Computed values

- pseudomorphic Al0.5Ga0.5N on GaN(0001), mean line of the regular Ga atoms inside the Al0.5Ga0.5N in a stack: HSE06 ΔSCF (remark: one small model of the interface; the alloy is an ordered stand-in; includes this model's interface dipole) gallium 2p binding energy minus its average over the interior of the GaN 0.18 eV
- hydroxylated monoclinic HfO2(-111) surface (2.3 terminal OH/nm², 2.3 bridging OH/nm²), O atom (in CH3O3S; bonded to S) of reacted MeSO3H (split into CH3O3S (on Hf) and H (on O)), coverage 0.76 per nm²: r2SCAN ΔSCF on r2SCAN+rVV10 geometries (remark: not checked against measurements; other products may be lower) O 1s CLS w.r.t. the S-bound O site of gas-phase MsOH -1.57 eV, initial-state part of the O 1s shift (relative to O bonded to S in gaseous MeSO3H) -0.19 eV, final-state (screening) part of the O 1s shift (relative to O bonded to S in gaseous MeSO3H) -1.38 eV